DFT results

| Compound | System | Theory | Remark | Enthalpy change from the free reactants at 298 K [kJ/mol] |
|---|---|---|---|---|
| intermediate of the gas-phase ligand exchange Ir(CH2CHCHCH2)Cp + AlCl3 → Ir(CH2CHCHCH2)Cl + AlCpCl2 | S = 0, new bonds formed and old bonds not yet broken | PBE0-D3(BJ)//ωB97X-D3(BJ) | not checked against measurements | -6.8 |